Computed values

Q: What does rev-vdW-DF2//r²SCAN+rVV10 give for the etch step (*O)SiF3 + CF3(g) → *O• + SiF3(CF3)(g) (CF3• breaking the last Si-O back bond, from the Si side; once the site has reacted with 2 HF) on amorphous SiO₂ film surface carrying 4.1 fluorine atoms per nm² (1.45 nm² cell, Si site starting with 1.56, 1.57 and 1.57 Å bonds to F and one 1.60 Å bond to O) (remark: r2SCAN+rVV10 missed its lab check on barriers; a lower path may exist; one patch of a glass that a learned potential made; one site of one small amorphous model; other bonds change too; semilocal DFT tends to lower or remove radicals' barriers; the surface is metastable, as it has a lower form)?
A: The reverse barrier from the adsorbed products is 0.24 eV and the overall energy barrier, desorption included (largest energy rise from any state to any later state) is 2.81 eV.

Task: estimate the HSE06-D3(BJ)//r²SCAN+rVV10 result for the etch step *Ti + *OH + HF(g) + NH3(g) → *Ti-F + H2O(g) + NH3(g) (HF turning OH into H2O, with NH3 as the proton's relay, with its F going to Ti) on hydroxylated tetragonal SrTiO3(001), SrO-ended, with 3.3 OH that bridge two Sr and 3.3 lattice OH per nm² (1.21 nm² cell) (remark: not checked against measurements; a higher saddle may lie on the way; the saddle covers only a later part of the step; the saddle covers only part of the step; the surface is metastable, as it has a lower form).
Answer: reverse barrier from the adsorbed products 0.10 eV

Task: estimate the HSE06-D3(BJ)//r²SCAN+rVV10 result for the reaction HfCp(NMe2)3 → Hf(C5H5)(NMe2)2* + NMe2* (dissociative adsorption) on bare monoclinic HfO2(-111) (1.31 nm² cell) (remark: r2SCAN+rVV10 missed its lab check on barriers; a higher saddle may lie on the way; the saddle covers only a later part of the step; the saddle covers only part of the step; the saddle may be that of another motion).
Answer: reverse reaction barrier 0.84 eV

Q: What does HSE06-D3(BJ)//r²SCAN+rVV10 give for the ligand transfer O* + NbF5 → O-NbF4* + F*, which hands F to a top In atom (originally bonded to 5 O) on bare bixbyite In2O3(111) (1.78 nm² cell) (remark: not checked against measurements; a higher saddle may lie on the way; includes a rearrangement of the surface)?
A: The Ea,rev is 0.63 eV.

Q: What does r²SCAN+rVV10 give for the etch step *Al + *OH + HCl(g) + H2O(g) → *Al-Cl + H2O(g) + H2O(g) (HCl turning OH into H2O, with H2O as the proton's relay) on AlN(101̄0) with coadsorbed OH (one on each surface Al) and H (one on each surface N) (simulation box with 0.93 nm² in-plane area) (remark: not checked against measurements; a higher saddle may lie on the way; the saddle covers only a later part of the step; the saddle covers only part of the step; the surface is metastable, as it has a lower form)?
A: The reverse barrier from an intermediate is 0.65 eV.

Q: What does HSE06-D3(BJ)//r²SCAN+rVV10 with a ωB97M-V cluster correction give for the etch step (*Ge)GeBr3 + HCl(g) → *GeH + GeBr3Cl(g) (HCl breaking the last Ge-Ge back bond; once the site has reacted with 2 Br2) on Ge(100)-2×1 with the dangling bond of every dimer atom saturated by one Br (simulation box with 1.28 nm² in-plane area) (remark: r2SCAN+rVV10 missed its lab check on barriers; a barrierless path may exist; a higher saddle may lie on the way; includes the strain of a crowded layer; may include the relief of strain in an etched pit; other bonds change too; the saddle covers only a later part of the step; the saddle covers only part of the step)?
A: The reverse barrier from the adsorbed products is 2.52 eV.

Q: What does r²SCAN+rVV10 give for the etch step *RuOCl2 + *Cl → RuOCl3(g) (the Ru is an adatom, and takes Cl from the terrace) on (101̄0) surface of ruthenium carrying 1.1 Cl per nm² on the terrace (periodic surface cell, 0.92 nm² in area) (remark: not checked against measurements; its electronic state is in doubt; r2SCAN+rVV10's magnetism here may be an artefact)?
A: The reverse barrier from the adsorbed products is 0.15 eV.

Task: estimate the RPBE//r²SCAN+rVV10 result for the reaction NH2* + H2O2 → OOH* + NH3 (surface group's replacement) on amorphous Si2N2O with 1.7 NH2, 3.4 OH and 3.4 NH per nm² (1.18 nm² cell) (remark: not checked against measurements; its edge-sharing tetrahedra may be unusually reactive; one patch of a glass that a learned potential made).
Answer: ΔE‡_rev, largest rise from a minimum to a saddle 1.43 eV

Q: What does rev-vdW-DF2//r²SCAN+rVV10 give for the etch step (*Si)SiCl3 → *SiCl + SiCl2(g) (SiCl2 leaving; once the site has reacted with 2 HCl) on Si(111):Cl with one Cl per top Si (periodic surface cell, 1.15 nm² in area) (remark: r2SCAN+rVV10 missed its lab check on barriers; includes the strain of a crowded layer; its electronic state is in doubt)?
A: The reverse barrier from the adsorbed products is 0.44 eV.

Q: What does RPBE//r²SCAN+rVV10 give for the etch step (*N)3SiF + HF(g) → (*N)2SiF2 + *NH (HF breaking the Si-N back bond, with a neighbouring group of the surface as the proton's relay) on Si₃N₄ (amorphous, surface NH₂: 4.3 nm⁻², surface NH: 4.3 nm⁻²) (central Si with r(Si–F) = 1.61 Å and r(Si–N) = 1.74, 1.74, 1.75 Å before reaction, scissile bond 1.74 Å, A_cell = 1.16 nm²) (remark: r2SCAN+rVV10 missed its lab check on barriers; a higher saddle may lie on the way; its edge-sharing tetrahedra may be unusually reactive; one patch of a glass that a learned potential made; one site of one small amorphous model; the saddle covers only a later part of the step; the saddle covers only part of the step; the surface is metastable, as it has a lower form)?
A: The activation energy of the reverse reaction is 2.17 eV.

Q: What does r²SCAN+rVV10 give for a vacant O site near the interface of orthorhombic-phase HfO₂(100) on amorphous SiO₂ (5.0 Å into the amorphous SiO2 from interface 1, total charge 0, reaction: Si-Si + a free H atom → Si• + H-Si, or a bridge of H) (remark: one path at one site in one model; an end point may not be fully relaxed; may include a change elsewhere in the stack; not checked against measurements)?
A: The activation energy of the reverse reaction is 1.45 eV.

Q: What does HISS give for a near-interface Ga dangling bond with three N back-bonds at Al₂O₃/Al₀.₂₅Ga₀.₇₅N(0001) (0.9 Å into the Al0.25Ga0.75N from interface 1, the Ga face, (0001), of Al0.25Ga0.75N against Al2O3, total charge 0, reaction: Ga-H + NH3 → Ga-NH2 + H2) (remark: one path at one site in one model; an end point may not be fully relaxed; not checked against measurements)?
A: The activation energy of the reverse reaction is 0.70 eV.

Task: estimate the r²SCAN+rVV10 result for the reaction O-H* + Ti(OiPr)4 → O-Ti(OiPr)3* + iPrOH (first ligand exchange) on chlorinated α-Al₂O₃(0001) with terminal Cl at 5.1 nm⁻² and bridging OH at 5.1 nm⁻² (slab model with a 1.37 nm² lateral cell) (remark: this method missed its lab check on barriers; a higher saddle may lie on the way; a lower path may exist; the saddle covers only a later part of the step; the saddle covers only part of the step).
Answer: reverse barrier from the adsorbed products 2.17 eV

Task: estimate the LC-ωPBE result for an O₂Si≡Si• centre near the SiO₂/Si(111) interface (1.4 Å into the amorphous SiO2 from interface 1, total charge 0, reaction: Si• + HCl → Si-Cl + H) (remark: one path at one site in one model; the released atom ends up bonded, not free; an end point may not be fully relaxed; more than one step, with one saddle converged; not checked against measurements).
Answer: activation energy of the reverse reaction 1.72 eV

Q: What does HSE06-D3(BJ)//r²SCAN+rVV10 give for the etch step *Cu + *OH + HCl(g) → *Cu-Cl + H2O(g) (HCl turning OH into H2O; once the site has reacted with 1 HCl) on clean Cu₂O(111) surface (simulation box with 1.24 nm² in-plane area) (remark: not checked against measurements; a barrierless path may exist; a higher saddle may lie on the way; other bonds change too; the saddle covers only a later part of the step; the saddle covers only part of the step; the surface is metastable, as it has a lower form)?
A: The reverse barrier from the adsorbed products is 0.78 eV.

Task: estimate the r2SCAN result for an O vacancy near the interface of Al-doped HfO₂/SiO₂ on Si(001) (0.2 Å into the amorphous HfO2 from interface 3, the second interface of SiO2 with HfO2, total charge +1, reaction: H in the O vacancy → the vacancy + H on a nearby anion) (remark: one path at one site in one model; an end point may not be fully relaxed; the products have a lower arrangement; not checked against measurements).
Answer: activation energy of the reverse reaction 0.44 eV and reaction energy 1.71 eV

Q: What does LC-ωPBE give for the •Si≡C3 defect near the SiO₂/4H-SiC(11̄00) interface (0.2 Å into the 4H-SiC from interface 1, total charge 0, reaction: Si• + H2O → Si-OH + H) (remark: one path at one site in one model; the products have a lower arrangement; not checked against measurements)?
A: The activation energy of the reverse reaction is 1.00 eV and the reaction energy is 0.44 eV.

Q: What does rev-vdW-DF2//r²SCAN+rVV10 give for the ligand transfer O* + Hacac → O-H* + acac*, which hands acac to a top W atom (originally bonded to 5 O) on clean (001) facet of m-WO₃ (periodic surface cell, 1.08 nm² in area) (remark: not checked against measurements; a higher saddle may lie on the way; a lower path may exist; its electronic state is in doubt; other bonds change too; the saddle covers only part of the step; the saddle may be that of another motion)?
A: The Ea,rev is 0.07 eV.

Task: estimate the HISS result for a Si dangling bond (backed by two Si and one Ge) near the interface of SiO2 on Si0.75Ge0.25(110) strained to Si (0.8 Å into the Si0.75Ge0.25 from interface 2, total charge +1, reaction: Si-H + H in a bond of the channel → bare Si + H2) (remark: one path at one site in one model; an end point may not be fully relaxed; more than one step, with one saddle converged; the path dips below its end; the same calculation in HSE06 missed its lab check).
Answer: activation energy of the reverse reaction 0.50 eV